DFT results

Crystal	Symmetry	System	Method	Remark	Result
amorphous In2O3	-	In atom (bonded to 6 O at 2.15 to 2.38 Å) (the higher in coupling of 2 such), defect-free, quenched sample 5	HSE06 on r2SCAN geometries	such values missed their lab check, which had only other elements; a learned potential made the glass	quadrupole coupling C_Q of ¹¹⁵In 169 MHz
diamond(100)-(2×1), with one H on each dimer atom	-	etch step F2(g) → 2 F (near the surface, with no covalent bond to it), with none of the surface's bonds parted, where those two aren't free atoms, but lie 1.9 Å apart as the molecule's anion (the first reaction of F2 near the C-C dimer bond of (*C)2(*CH)CH), 1.01 nm² cell	HSE06-D3(BJ)//r2SCAN+rVV10	not checked against measurements; its electronic state is in doubt; the gas has taken charge in one state, which semilocal DFT tends to put too low	reaction energy (from the separated reactants to the product) 0.32 eV
wurtzite aluminium nitride	P63mc, #186	Zn–vacancy complex (Zn_Al–v_N), charge +1, spin 1/2, about Cs symmetry, nucleus: N with 4 Al at 1.84 to 1.92 Å, 1.84 Å from the atom with the most spin, mean of 2 alike	r2SCAN on HSE06 geometries	-	quadrupole coupling eQVzz/h of ¹⁴N 0.40 MHz; net spin on the atom (in its Voronoi cell) 0.026 electrons
Si-H bond scission in Si(OSiH3)(SiH3)2-H by OH⁻ with N(CH3)4⁺ in aqueous solution (model of silicon's native oxide)	-	3 further explicit waters, etchant at 1 mol/L, its parts already together, associative path	r2SCAN-D4/SMD//B3LYP-D4	this method missed its lab check	Gibbs energy of the reactant complex relative to the separated reactants (25 °C) 27.9 kJ/mol; Gibbs energy of the first transition state relative to the separated reactants (Si-O forms and H transfer, 25 °C) 27.1 kJ/mol; Gibbs energy of the first intermediate relative to the separated reactants (adduct, 25 °C) 7.3 kJ/mol; Gibbs energy of the second intermediate relative to the separated reactants (with the bond broken and a new group on the center, 25 °C) 11.0 kJ/mol; Gibbs energy of the product complex relative to the separated reactants (25 °C) -94.2 kJ/mol